Computed values

When Pb3SiGe4 (#160) is calculated with r2SCAN meta-GGA, the E_f is 0.22 eV per atom.

When TaNS (#12) is calculated with DFT (PBEsol) (remark: doubtful: it relaxed to a cell whose proportions differ from the given one's by over 8%), the lowest optical-branch frequency at the BZ center (negative for an imaginary mode) is 38.47 cm^-1, the mean clamped-ion dielectric constant is 9.182 and the static refractive index n(0) averaged over directions is 3.030.

When Ti2Sn (P63/mmc) (+3% biaxial strain in the (0001) plane, other dimensions held) is calculated with r²SCAN+SOC, the computed band gap is 0.00 eV.

We ran r²SCAN50 on SbCrF6 (#148) and found that its magnetic moment is 0.38 μ_B/atom.

We ran PBEsol+D3(BJ) on SnAg2GeBr6 (#146) (-4.5% strain along [0001], no Poisson relaxation) and found that its computed band gap is 2.47 eV.

We ran SCAN on SrCa3Se8 (P2) (remark: doubtful) and found that its direction-averaged hole mass mh (harmonic mean) is 1.002 m0.

We ran BEEF-vdW on Y3SbS2 (#71) and found that its mean density of states in a window of roughly ±0.2 eV centred on EF is 0.423 states/eV per atom.

We ran r2SCAN meta-GGA on Zr3Mo3N4 (R32) and found that its unit cell dimension a is 5.298 Å, its unit-cell parameter c is 15.69 Å, its D_calc is 8.065 g/cm3 and its mean nearest-neighbor separation is 2.143 Å.

We ran r2SCAN meta-GGA on hcp iridium and found that its lowest optical-branch frequency at the BZ center (negative for an imaginary mode) is 124.5 cm^-1.

We ran HSE06 hybrid DFT on GaRh2Ti (#123) (remark: doubtful: it includes the strain energy of another functional's geometry) and found that its E_f is -0.97 eV per atom.

We ran DFT (PBEsol) on Fe6Ga2C (P4/mmm) and found that its mean atomic volume is 10.8 A^3/atom.

When aluminium orthovanadate (#12) is calculated with r²SCAN+rVV10 (remark: doubtful), the CBM effective mass is 2.95 m0.

We ran DFT (PBEsol) on NiPtFe (#107) and found that its elastic stiffness c12 is 115.8 GPa, its elastic stiffness c13 is 185.3 GPa, its elastic stiffness c33 is 304.0 GPa, its elastic stiffness c44 is 133.5 GPa, its maximum local spin moment is 2.800 Bohr magnetons and its Poisson's ratio (Voigt–Reuss–Hill average) is 0.308.

We ran SevenNet-0 (machine-learned potential) on CdMgO2 (#122) and found that its bulk modulus K is 103 GPa.

When Zn4CdSe4Te (#8) is calculated with HSE06 hybrid DFT, the computed Eg (direct) is 1.936 eV.

We ran DFT (PBEsol) on SrPb2SnTe4 (P4/mmm) and found that its CBM effective mass is 0.13 m0.

When Pt2P3N (#4) (-1.5% uniaxial strain parallel to [010]) is calculated with r2SCAN meta-GGA, the lowest optical-branch frequency at the BZ center (negative for an imaginary mode) is 117.7 cm^-1.

When AlPd2Hf (#194) is calculated with PET-MAD-S 1.6 (machine-learned potential), the lowest optical-branch frequency at the BZ center (negative for an imaginary mode) is 80.51 cm^-1.

When yttrium(II) oxide (#194) is calculated with MS-B86bl, the mean atomic volume is 14.3 A^3/atom.

We ran optB86b-vdW on Re2MoS5Te (Cm) (remark: doubtful: it includes the strain energy of another functional's geometry) and found that its E_f is -0.53 eV per atom.

We ran r2SCAN meta-GGA on Pd7InAu4 (#215) and found that its mean atomic volume is 19.4 A^3/atom.

When Ba2ZnAl (P4/mmm) is calculated with HSE06 hybrid DFT, the E_f is -0.10 eV per atom.

We ran r2SCAN meta-GGA on AuV2Ti (#216) and found that its electron-phonon coupling parameter is 0.559 and its electron mean free path λ (300 K) is 1.935 nm.

We ran DFT (PBEsol) on wolframite-type nickel(II) molybdate (+2% biaxial strain parallel to (010)) (remark: not the ground state) and found that its lowest optical-branch frequency at the BZ center (negative for an imaginary mode) is 103.7 cm^-1.

When MnP-type palladium monosilicide (#62) (-2.4% biaxial strain parallel to (100)) is calculated with HSE06 hybrid DFT, the lowest optical-branch frequency at the BZ center (negative for an imaginary mode) is 96.73 cm^-1.

Experiment gives MgSiO3 (enstatite, Pbca) a band gap of 8.8 eV (300 K, normal-incidence specular reflectance). We ran HLE17 on CaIrO3-type magnesium metasilicate and found that its computed band gap is 5.71 eV.

When In5N3P2 (#160) is calculated with HSE06 hybrid DFT, the computed band gap is 0.00 eV.

We ran HSE06 hybrid DFT on Al2PtNi (#123) (-1.6% uniaxial strain parallel to [001]) and found that its mean density of states in a window of roughly ±0.2 eV centred on EF is 0.311 states/eV per atom, its average band velocity magnitude at EF is 8.761 10⁵ m/s, its E_strained − E_unstrained is 0.488 meV/atom and its uniaxial stress (tension positive) is 0.305 GPa.

When Hg3ZnSTe3 (R3m) (-1.2% biaxial strain in the (11-20) plane) is calculated with DFT (PBEsol), the E_strained − E_unstrained is 1.900 meV/atom and the average in-plane stress (tensile positive) is -0.828 GPa.

When TaNbCSn (#164) is calculated with DFT (PBEsol), the mean atomic volume is 15.5 A^3/atom.

When AuTlBr4 (C2/m) (-1.5% biaxial strain in the (010) plane) is calculated with r²SCAN+rVV10, the mean atomic volume is 31.7 A^3/atom.

When Cu3O (#182) (constrained to the Cu3N lattice) is calculated with vdW-DF-C09, the mean density of states in a window of roughly ±0.2 eV centred on EF is 0.188 states/eV per atom.